Computed values

Within rev-vdW-DF2, the band of the O-H stretch of hydrogen-bonded OH bonded to Si (2 modes per cell) at the reacting site before the step Hf-O-H* + ZnEt2 → Hf-O-ZnEt* + C2H6 (earlier: HfCl4 binds at O-H and loses Cl as HCl, then H2O replaces the grafted group's Cl with OH, releasing HCl (three times)) on α-cristobalite SiO2(101) surface with 4.9 single silanol groups per nm² (simulation cell of 1.6 nm²) is found to have a mean length of the bonds involved in the stretch of 0.995 Å.